First-principles data

Compound, Space group, System, Functional, Remark, Top optical phonon [cm⁻¹]
B4P2AsSb, R3m, -, PET-OMat-S (machine-learned potential), without LO-TO splitting, 771
ordered Hf0.5Zr0.5O2, P-4m2, (001) in-plane biaxial strain of +1.6%, DFT-PBE, without LO-TO splitting, 616
BiKTe2, R-3m, (0001) in-plane biaxial strain of -0.8%, DFT-PBE, without LO-TO splitting, 126
ZrAl2BaO6, P4/mmm, -, SevenNet-l3i5 (machine-learned potential), without LO-TO splitting, 902